First-principles data

Within r²SCAN+rVV10, a vacuum-separated ZrO<sub>2</sub> (-111) slab containing 6 cation layers and constructed from the monoclinic structure (space group P21/c) (bare, doped with 1 Ge for Zr per 44 Å² cell, dopants in the second cation layer) (remark: not checked against measurements) is found to have a mean change on doping in the bond vectors of cation layer 1 (counted from the face near the dopants) of 0.12 Å, a mean change on doping in the bond vectors of cation layer 2 (counted from the face near the dopants) of 0.25 Å, a mean change on doping in the bond vectors of cation layer 3 (counted from the face near the dopants) of 0.12 Å, a mean change on doping in the bond vectors of cation layer 4 (counted from the face near the dopants) of 0.06 Å, a mean change on doping in the bond vectors of cation layer 5 (counted from the face near the dopants) of 0.03 Å and a mean change on doping in the bond vectors of cation layer 6 (counted from the face near the dopants) of 0.02 Å.
an unsupported 6-cation-layer slab model of the rutile (P42/mnm) TiO<sub>2</sub> (110) surface (2×1 cell, bare, doped with 1 La for Ti and 1 F for O per 38 Å² cell, dopants in the outermost cation layer) was studied in r²SCAN+rVV10 (remark: not checked against measurements), where its mean change on doping in the bond vectors of cation layer 1 (counted from the face near the dopants) equals 0.44 Å, its mean change on doping in the bond vectors of cation layer 2 (counted from the face near the dopants) equals 0.06 Å, its mean change on doping in the bond vectors of cation layer 3 (counted from the face near the dopants) equals 0.02 Å, its mean change on doping in the bond vectors of cation layer 4 (counted from the face near the dopants) equals 0.01 Å, its mean change on doping in the bond vectors of cation layer 5 (counted from the face near the dopants) equals 0.00 Å and its mean change on doping in the bond vectors of cation layer 6 (counted from the face near the dopants) equals 0.00 Å.
Within r²SCAN+rVV10, a free-standing (100) film of 6 cation layers cut from polar orthorhombic (Pca21) Hf0.5Zr0.5O2 (polar axis c, Hf and Zr in alternate planes, 1×2 cell, bare, doped with 2 Lu for Hf and 1 O vacancy per 51 Å² cell, dopants in the middle layers) (remark: not checked against measurements) is found to have a mean change on doping in the bond vectors of cation layer 1 (counted from the face with the higher vacuum level before doping) of 0.35 Å, a mean change on doping in the bond vectors of cation layer 2 (counted from the face with the higher vacuum level before doping) of 0.42 Å, a mean change on doping in the bond vectors of cation layer 3 (counted from the face with the higher vacuum level before doping) of 0.36 Å, a mean change on doping in the bond vectors of cation layer 4 (counted from the face with the higher vacuum level before doping) of 0.10 Å, a mean change on doping in the bond vectors of cation layer 5 (counted from the face with the higher vacuum level before doping) of 0.03 Å and a mean change on doping in the bond vectors of cation layer 6 (counted from the face with the higher vacuum level before doping) of 0.02 Å.
Within r²SCAN+rVV10, an unsupported 6-cation-layer slab model of the rutile (P42/mnm) TiO<sub>2</sub> (110) surface (2×1 cell, bare, doped with 1 N for O and 1 F for O per 38 Å² cell, dopants in the middle layers) (remark: not checked against measurements) is found to have a mean change on doping in the bond vectors of cation layer 1 (counted from the surface, mean of both faces) of 0.01 Å, a mean change on doping in the bond vectors of cation layer 2 (counted from the surface, mean of both faces) of 0.02 Å and a mean change on doping in the bond vectors of cation layer 3 (counted from the surface, mean of both faces) of 0.07 Å.
Within r²SCAN+rVV10, a vacuum-separated Hf<sub>0.5</sub>Zr<sub>0.5</sub>O<sub>2</sub> (001) slab containing 6 cation layers and constructed from the monoclinic structure (space group P21/c) (Hf and Zr in alternate planes, 2×1 cell, bare, doped with 1 Y for Hf and 1 interstitial H per 53 Å² cell, dopants in the outermost cation layer at the face with the lower vacuum level before doping) (remark: not checked against measurements) is found to have a mean change on doping in the bond vectors of cation layer 1 (counted from the face with the higher vacuum level before doping) of 0.01 Å, a mean change on doping in the bond vectors of cation layer 2 (counted from the face with the higher vacuum level before doping) of 0.01 Å, a mean change on doping in the bond vectors of cation layer 3 (counted from the face with the higher vacuum level before doping) of 0.02 Å, a mean change on doping in the bond vectors of cation layer 4 (counted from the face with the higher vacuum level before doping) of 0.06 Å, a mean change on doping in the bond vectors of cation layer 5 (counted from the face with the higher vacuum level before doping) of 0.18 Å and a mean change on doping in the bond vectors of cation layer 6 (counted from the face with the higher vacuum level before doping) of 0.58 Å.
Within r²SCAN+rVV10, a vacuum-separated ZrO<sub>2</sub> (-111) slab containing 6 cation layers and constructed from the monoclinic structure (space group P21/c) (bare, doped with 2 Al for Zr and 1 O vacancy per 44 Å² cell, dopants in the middle layers) (remark: not checked against measurements; the doped film is only metastable) is found to have a mean change on doping in the bond vectors of cation layer 1 (counted from the surface, mean of both faces) of 0.10 Å, a mean change on doping in the bond vectors of cation layer 2 (counted from the surface, mean of both faces) of 0.15 Å and a mean change on doping in the bond vectors of cation layer 3 (counted from the surface, mean of both faces) of 0.38 Å.